First-principles data

Q: What does DFT (r2SCAN) give for GdAuIn [P-62m]?
A: The calculated band gap Eg is 0.00 eV.

Q: What does hybrid DFT (HSE06) give for Ba4Al2Te2S5 [P4/mbm]?
A: The calculated band gap Eg is 3.56 eV.

Q: What does hybrid DFT (HSE06) give for In31RuTe16Se32 [Cm]?
A: The calculated band gap Eg is 1.50 eV.

Q: What does r2SCANh give for TiSn7O16 [R-3]?
A: The calculated band gap Eg is 3.15 eV.